formula & symmetry & theory & electron effective mass [m_0] \\
\hline
KLi2LaBi2 intermetallic & No. 164 & GGA-PBEsol & 0.61 \\